First-principles data

Task: estimate the GGA-PBEsol result for Ga3AsBi2 in Imm2, orthorhombic.
Answer: E_f -0.06 eV atom⁻¹

Q: What does MS2 give for 2H-WSSe in P63mc (remark: doubtful: it includes the strain energy of another functional's geometry)?
A: The E_f is -0.69 eV atom⁻¹.

Task: estimate the r²SCAN result for ordered Sn0.25Si0.75O2 in P2, monoclinic.
Answer: E_f -2.50 eV atom⁻¹

Q: What does r²SCAN give for TaNbWVO8 in Pm (remark: doubtful: it includes the strain energy of another functional's geometry)?
A: The E_f is -2.57 eV atom⁻¹.

Task: estimate the GGA-PBE result for Ta3W2Cr3N4 in P4mm.
Answer: E_f -0.60 eV atom⁻¹

Task: estimate the PET-OMat-S (machine-learned potential) result for ordered Sn0.125Ge0.375Si0.5C in R3m, rhombohedral.
Answer: E_f 0.17 eV atom⁻¹

Task: estimate the r2SCAN+D3(BJ) result for Ti2ZrSe4Te2 in C2/m.
Answer: E_f -1.22 eV atom⁻¹

Q: What does LDA give for TiNiSi4 in R-3m (remark: doubtful: it includes the strain energy of another functional's geometry)?
A: The E_f is -0.38 eV atom⁻¹.

Task: estimate the GGA-PBE result for Nb2AsP in Imm2 (remark: doubtful: it includes the strain energy of another functional's geometry).
Answer: E_f -0.83 eV atom⁻¹

Task: estimate the LDA result for SnS in Pnma, orthorhombic (remark: doubtful: it includes the strain energy of another functional's geometry).
Answer: E_f -0.56 eV atom⁻¹
In experiments on it, the formation enthalpy is -24 kcal/mol (298 K).

Task: estimate the SCAN result for SrAlSnH in P3m1 (remark: doubtful: it includes the strain energy of another functional's geometry).
Answer: E_f -0.54 eV atom⁻¹

Q: What does RPBE give for ordered Sn0.25Ge0.125Si0.625 in Cm, monoclinic?
A: The E_f is 0.13 eV atom⁻¹.